tetragonal KCrF$_3$ by the RPA on the spins' coupling (on r²SCAN+U's orbitals) => E$_{AFM}$ − E$_{FM}$ (RPA) -8 meV per magnetic atom, superexchange interaction via one bridging anion in the random-phase approximation -4.2 meV
Co$_2$Mn$_3$O$_8$ (Pmn2$_1$) by the RPA on the spins' coupling (on r²SCAN+U's orbitals) => E$_{AFM}$ − E$_{FM}$ (RPA) -67 meV per magnetic atom
tetragonal spinel Mn$_3$O$_4$ by the RPA on the spins' coupling (on r²SCAN+U's orbitals) => E$_{AFM}$ − E$_{FM}$ (RPA) -58 meV per magnetic atom
CrAsO4 (Pnma) by the RPA on the spins' coupling (on r²SCAN+U's orbitals) (remark: too small to rank the orders) => E$_{AFM}$ − E$_{FM}$ (RPA) 0.0 meV per magnetic atom
olivine FePO$_4$ (Pnma) by the RPA on the spins' coupling (on r²SCAN+U's orbitals) => E$_{AFM}$ − E$_{FM}$ (RPA) -47 meV per magnetic atom, superexchange interaction via one bridging anion in the random-phase approximation -11.7 meV
HfV2O6 (C2/m) by the RPA on the spins' coupling (on r²SCAN+U's orbitals) (remark: too small to rank the orders) => E$_{AFM}$ − E$_{FM}$ (RPA) -1 meV per magnetic atom
pyrochlore Lu$_2$V$_2$O$_7$ (Fd$\bar{3}$m) by the RPA on the spins' coupling (on r²SCAN+U's orbitals) (remark: too small to rank the orders) => E$_{AFM}$ − E$_{FM}$ (RPA) 4 meV per magnetic atom
LiFeGeO$_4$ (Imma) by the RPA on the spins' coupling (on r²SCAN+U's orbitals) => E$_{AFM}$ − E$_{FM}$ (RPA) -7 meV per magnetic atom
Tl$_2$NiMn$_2$O$_6$ (R$\bar{3}$) by the RPA on the spins' coupling (on r²SCAN+U's orbitals) => E$_{AFM}$ − E$_{FM}$ (RPA) -27 meV per magnetic atom
NbV$_3$O$_8$ (Cm) by the RPA on the spins' coupling (on r²SCAN+U's orbitals) => E$_{AFM}$ − E$_{FM}$ (RPA) -8 meV per magnetic atom
manganochromite (MnCr$_2$O$_4$) by the RPA on the spins' coupling (on r²SCAN+U's orbitals) => E$_{AFM}$ − E$_{FM}$ (RPA) -27 meV per magnetic atom, superexchange interaction via one bridging anion in the random-phase approximation -3.4 meV
Ruddlesden-Popper Sr3Fe2O6 (I4/mmm) by the RPA on the spins' coupling (on r²SCAN+U's orbitals) => E$_{AFM}$ − E$_{FM}$ (RPA) -186 meV per magnetic atom